{"formula": "Ag₂BeSnTe₄", "sg": "I-4", "xc": "HSE06 hybrid DFT", "theoretical minimum direct energy gap [eV]": 1.16}
{"formula": "ZrSi₂O₆", "sg": "C2/c", "xc": "HSE06 hybrid DFT", "theoretical minimum direct energy gap [eV]": 6.88, "theoretical band gap with SOC [eV]": 6.79}